SrCd2Ag3 (space group P6/mmm) | DFT (r2SCAN) | c-axis resistivity–mean free path product: 9.216 10⁻¹⁶ Ω m²